Calculated properties

[HSE06 on r2SCAN geometries] amorphous indium gallium zinc oxide with an atomic ratio of In:Ga:Zn = 4:1:1, Ga atom (bonded to 4 O; 3.59 Å from the defect) at an O vacancy (charge 0; the missing O was bonded to 3 In and 1 Zn; nearest metals In at 1.9 Å, In at 2.0 Å, In at 2.4 Å, Zn at 2.7 Å and Ga at 3.6 Å) (remark: such values missed their lab check; a learned potential made the glass; it may ionize in a larger cell): ⁷¹Ga quadrupole coupling C_Q (eQV_zz/h) = -13.5 MHz
[HSE06 on r2SCAN+rVV10 geometries] stack of two WSSe monolayers with opposing dipoles (Se-W-S/S-W-Se) in the AbA BcB arrangement, sites lettered from the bottom, anions in capitals (remark: not checked against measurements): energy of the valence band top at the Gamma point measured from the vacuum level above = -4.971 eV, share of the VBM partial charge density in layer 1 from the bottom = 48 %, share of the VBM partial charge density in layer 2 from the bottom = 52 %, CBM at K vs. vacuum (top surface) = -3.320 eV, layer-projected weight of the conduction band minimum (CBM) on layer 1 from the bottom = 100 %, layer-projected weight of the conduction band minimum (CBM) on layer 2 from the bottom = 0.00 %
[r2SCAN+rVV10] O-deficient Sc-doped monoclinic Hf₀.₅Zr₀.₅O₂ (P21/c), 6.25% of cations replaced by Sc, 1.56% of O sites vacant to balance the dopant and 3.12% more vacant and uncompensated, stress-free, one quasi-random Hf15Zr15Sc2O61 cell: effective number of nearest neighbors of O = 3.4, mean bond length at O sites = 2.128 Å
[LAK + defect scattering theory] TiSi₂ (titanium disilicide) (Cmcm), Siᵢ center (remark: not checked against measurements; may not be converged with the cell's size; another form has nearly the same energy): Tr(Δρ0)/(3c) (c → 0) = 34.4 μΩ cm per at.%
[scalar-relativistic CCSD(T)] pair of neutral Br and Ba atoms in vacuum, lowest electronic state found, classical scattering by the repulsive part of the potential, by centre-of-mass energy (remark: not checked against measurements; a point of its curve is missing; less sure, as one determinant describes the pair poorly): σMT(E = 1000 eV) = 1.85 Å², σMT(E = 3000 eV) = 0.963 Å²
[RPBE] Au_3 cluster adsorbed on W(110), lowest form found, unreacted with the surface (remark: the same calculation in r2SCAN+rVV10 missed its lab check): energy gain per atom on clustering of isolated adatoms (positive if clustering is favourable) = -0.06 eV, detachment energy of one atom to an isolated adatom = -0.16 eV, excess energy per atom relative to the bulk metal = -0.66 eV, average energy per atom needed to remove all atoms of the cluster from the surface to vacuum as free atoms = 3.12 eV
[optB88-vdW//r2SCAN+rVV10] amorphous TiO₂ with 4.1 OH/nm², reaction [C2H3O2]* + Ru(tmm)(CO)3 → [C2H3O2]Ru(tmm)(CO)2* + CO (Ru(tmm)(CO)3 = tricarbonyl(trimethylenemethane)ruthenium) at a full inhibitor layer of acetic acid (bound by AcOH + OH* → C2H3O2* + H2O; 4.1 per nm²), less one molecule per cell,, 1.46 nm² cell (remark: not checked against measurements; an unconfirmed saddle; one patch of a glass that a learned potential made): transition-state energy referenced to the reactants at infinite separation = 1.00 eV, activation barrier from the adsorbed state = 1.98 eV
[transition-state theory on r2SCAN+rVV10] one W atom adsorbed on two epitaxial W monolayers constrained to the in-plane lattice of their Mo(110) substrate (remark: not checked against measurements; the added element's arrangement is assumed): Γ_hop per path in the easiest direction at 25 °C = 0.00016 s⁻¹, Γ_hop per path in the easiest direction at 100 °C = 0.26 s⁻¹, Γ_hop per path in the easiest direction at 250 °C = 1200 s⁻¹, Γ_hop per path in the easiest direction at 400 °C = 130000 s⁻¹
[rev-vdW-DF2] solid In2(C4H10N2O2)(Me)4 (C4H10N2O2 has SMILES CN([O-])CCN(C)[O-]), molecular crystal, space group Pbcn, 4 formula units per primitive cell, hypothetical packing copied from the Ga analogue (remark: the real compound may be bridged, and far less volatile): average length of the In–O bonds = 2.150 Å, average length of the In–C bonds = 2.172 Å, average length of the In–N bonds = 2.315 Å, closest approach of hydrogen atoms in different molecules = 2.18 Å, intermolecular d_min(C···H) = 2.77 Å, intermolecular d_min(O···H) = 2.74 Å
[r²SCAN] Ge vacancy near the interface of SiO2 on relaxed Si0.75Ge0.25(001), 7.9 Å into the Si0.75Ge0.25 from interface 1, at a site bonded to 1 Ge + 3 Si (remark: one site in one model; not converged with the cell's size; the same calculation in HSE06 missed its lab check): Fermi level position above the Si₀.₇₅Ge₀.₂₅ VBM where the stable charge state changes between -1 and -2 = 0.60 eV
[transition-state theory on r2SCAN+rVV10] hydroxylated m-ZrO₂(-111), bridging OH coverage 4.5 nm⁻², H2O adsorbed on a full inhibitor layer of butylphosphonic acid (bound by BuPO3H2 + OH* → PC4H10O3* + H2O; 4.5 per nm²), 1.33 nm² cell, gas at 10 Pa (remark: this method missed its lab check on layers' densities and losses; the reference surface relaxed to a lower form): log10 of the fractional coverage of physisorbed or chemisorbed intact molecules in equilibrium with the gas at 250 °C, not counting reactions = -7.1
[harmonic transition-state theory on rev-vdW-DF2] the reaction Al(CH3)Cl2* → Al(CH3)Cl* + Cl* on Ni(111) (remark: this method missed its lab check on barriers; a bond is so stretched that an adsorbate may be little more than its pieces): log10 of the rate constant of the forward reaction in s⁻¹ at 200 °C = 12.3, log10 of the rate constant of the forward reaction in s⁻¹ at 300 °C = 12.3, log10 of the rate constant of the forward reaction in s⁻¹ at 400 °C = 12.4
[ωB97X-D3(BJ)] gas-phase adduct of TaF₅ with H₂O₂ preceding protonolysis to Ta(OOH)F₄ and HF, singlet: ΔS with respect to the free reactants at 298 K and 1 bar = -151.1 J/(mol K), Hirshfeld group charge Q of the atoms originating from the first reactant = -0.20 e
[r2SCAN-D4//ωB97X-D3(BJ)] gas-phase ion-pair formation e⁻ + SnCl2(OMe) → SnCl2⁻ + OCH3⁺ (rearranged) + e⁻ (remark: not checked against measurements): minimum energy thermochemically required for the reaction at 0 K = 7.11 eV
[LAK on r2SCAN geometries] diamond-structure Si (Fd-3m) in which Bi replaces 0.781% of the atoms (N_Bi = 3.9×10²⁰ cm⁻³), periodic array of neutral dopants, at the undoped r2SCAN lattice, no spin-orbit coupling (remark: not checked against measurements): doped-to-undoped band velocity ratio at the Fermi surface, corrected for supercell band folding = 0.98, spectral weight retained by the unfolded band at EF = 80 %, bismuth admixture in the band at the Fermi energy = 5.7 %, band weight on replaced host atom (undoped, at FS) = 0.8 %
[optB88-vdW//rev-vdW-DF2] MoH2 adsorbed on Mo/Si-terminated tetragonal MoSi2(110) (remark: the same calculation in rev-vdW-DF2 missed its lab check): formation energy with respect to solid Mo and gas-phase H₂ = 0.31 eV
[transition-state theory on r2SCAN+rVV10] bare Ru(0001), reaction HfCpCl3 → C5H4Cl3Hf* + H* (by C-H scission; HfCpCl3 = trichloro(cyclopentadienyl)hafnium) at a full inhibitor layer of butanethiol (bound by BuSH → C4H9S* + ½ H2; 5.7 per nm²), less one molecule per cell,, 1.57 nm² cell, gas at 10 Pa (remark: not checked against measurements; an unconfirmed saddle; with estimated vibrations): Arrhenius parameter Ea for the rate constant from the adsorbed state at 250 °C = 0.97 eV, log₁₀ of the Arrhenius prefactor for the surface reaction starting from the adsorbed state, in s⁻¹, at 250 °C = 12.0, log10 of the forward rate constant from the adsorbed state (s⁻¹) at 250 °C = 2.7, common logarithm of the rate coefficient for the reverse process (per second) at 250 °C = 9.3, log10 of the probability of reaction per gas-surface collision at 250 °C = -10.5
[rev-vdW-DF2] SiH₂* on Co/Si-terminated CoSi(100): d_min(Si–Co), adsorbate Si to surface Co = 2.23 Å, shortest Si(adsorbate)–Si(surface) bond length = 2.31 Å, d_min(H–Co), adsorbate H to surface Co = 1.59 Å, maximum Si-H bond length within the adsorbate = 1.76 Å
[transition-state theory on RPBE] single adatom of Ru on Co(0001) with one quarter of its top-layer sites taken by Cr (remark: not checked against measurements; functionals disagree on its spin; the added element's arrangement is assumed): Γ_hop per path in the easiest direction at 25 °C = 2.4e+09 s⁻¹, Γ_hop per path in the easiest direction at 100 °C = 9.7e+09 s⁻¹, Γ_hop per path in the easiest direction at 250 °C = 4.7e+10 s⁻¹, Γ_hop per path in the easiest direction at 400 °C = 1.1e+11 s⁻¹
[PBE0-D3(BJ)] gas-phase reaction ZnMe(OEt) → Zn(OEt) + Me: d(Zn-C) to the leaving ligand in the reactant = 1.904 Å, total Wiberg-Mayer bond order to the leaving ligand = 0.67, relaxed force constant of the dissociating bond = 246 N/m, Bader charge of the leaving ligand in the reactant = -0.34 e, vertical electronic dissociation energy (unrelaxed fragments) = 356 kJ/mol
[r²SCAN] amorphous In-Zn-O with In:Zn = 1:1, O atom (bonded to 3 In and 1 Zn; 3.63 Å from the defect) at an O vacancy (charge 0; the missing O was bonded to 4 In; nearest metals In at 1.7 Å, In at 2.2 Å, In at 2.3 Å, In at 2.6 Å and Zn at 3.1 Å) (remark: such values missed their lab check; a learned potential made the glass; includes a lasting rearrangement of the glass): ¹⁷O NMR quadrupolar coupling parameter C_Q = 2.36 MHz, asymmetry ηQ of the quadrupole coupling tensor = 0.58
[PBE0-D3(BJ)//ωB97X-D3(BJ)] the gas-phase dissociative ionization e⁻ + AuMe(PH3) → AuMe + PH3⁺ + 2 e⁻ (remark: not checked against measurements): minimum energy thermochemically required for the reaction at 0 K = 11.22 eV
[PBE0-D3(BJ) on r2SCAN+rVV10 geometries] amorphous Si₄O₅N₂ network, one Xe atom, at one cell's bottleneck, in a ring of 6 Si, 3 N and 3 O atoms, centred 1.94 Å from the nearest atom of the undisturbed glass, closest contact Xe to Si 2.79 Å (remark: not checked against measurements; a learned potential made the glass): percolation barrier for permeation through the glass, measured from the free gas = 3.80 eV, diffusion energy barrier ΔE_diff (top of the easiest pathway through the glass, with the lowest-energy site as zero) = 4.04 eV
[r2SCAN+rVV10] unsupported (-101) nanosheet comprising 8 cationic layers of m-HfO₂ (P21/c), with 2 H2O taken up on each face per 35 Å² cell (remark: not checked against measurements; sensitive to the arrangement of H; the k-mesh can miss a band edge): ionisation potential averaged over the two faces = 6.57 eV, mean electron affinity of the two faces = 1.91 eV, calculated energy band gap (counting any surface states) = 4.7 eV
[ωB97X-D3(BJ)] gaseous GaH3(py)⁻, doublet, anion of: trihydrido(pyridine)gallium: zero-point energy = 2.913 eV
[transition-state theory on optB88-vdW//r2SCAN+rVV10 (no better than guessing on published processes)] bare W(110) vs. a-SiO₂ (4.1 OH/nm²), initial uptake of (cyclopentadienyl)tris(dimethylamido)hafnium after the inhibitor thiophene (100 Pa; a full layer wherever it stays), precursor at 10 Pa (remark: r2SCAN+rVV10 missed its lab check on sticking probabilities; first steps on ideal surfaces, not a film's selectivity; one patch of a glass that a learned potential made; the slab has a lower form; this approach missed its lab check on selectivity; uptake on W(110) is rough): log10 of the ratio of the uptake rate on W(110) to that on SiO₂ at 150 °C = -10.4, log10 of the ratio of the uptake rate on W(110) to that on SiO₂ at 250 °C = -10.6, log10 of the ratio of the uptake rate on W(110) to that on SiO₂ at 350 °C = -10.6
[r²SCAN] Os (P63/mmc), slip by 1/3[1-100] on (0001): magnitude of the slip vector = 1.581 Å
[harmonic transition-state theory on r2SCAN+rVV10//rev-vdW-DF2] elementary step Ru(CH₃)Cl₃(ads) + H(ads) → RuCl₃(ads) + CH₄(ads) on the Al-terminated (100) surface of RuAl (remark: the same calculation in rev-vdW-DF2 missed its lab check on barriers): log10 of the forward rate coefficient in s⁻¹ per surface site at 200 °C, for unit coverages of the reactants = 5.8, log10 of the forward rate coefficient in s⁻¹ per surface site at 300 °C, for unit coverages of the reactants = 7.2, log10 of the forward rate coefficient in s⁻¹ per surface site at 400 °C, for unit coverages of the reactants = 8.2
[rev-vdW-DF2//r2SCAN+rVV10] ZnMe2 adsorbed on Si(100)-(2×1), with one H on each dimer atom, coverage 0.85 per nm², intact (remark: not checked against measurements; at best metastable, as a reacted form is lower in r2SCAN+rVV10): binding energy to the surface (negative if bound) = -0.33 eV
[rev-vdW-DF2] Mo in place of one N atom in the top plane of the TiN(100) surface, Mo relaxes off the site: signed vertical distance of Mo above the clean slab's top atoms = 1.10 Å, off-site relaxation distance of molybdenum = 1.10 Å, nearest Mo–Ti separation = 2.49 Å, Bader charge on Mo = -0.95 e, maximal displacement magnitude among host atoms = 0.08 Å
[ωB97M-V/SMD//B3LYP-D4] reaction in which HF cleaves the B–O bond of the borosilicate glass model fragment BF₂-OSi(OH)₃ in an aqueous medium, 3 further explicit waters, etchant at 1 mol/L, associative path (remark: this method missed its lab check; the change with temperature is unreliable; rough, as its top isn't a saddle): largest free energy barrier at 80 °C measured from the reactants or any preceding minimum = 82.0 kJ/mol, log10 of the Eyring rate constant per bond (s⁻¹) at 80 °C and 1 M etchant = 0.7
[ωB97M-V//r2SCAN+rVV10] NF3 adsorbed on bare α-Al2O3(0001), coverage 0.73 per nm², intact (remark: not checked against measurements; at best metastable, as a reacted form is lower in r2SCAN+rVV10): binding energy to the surface (negative if bound) = -0.57 eV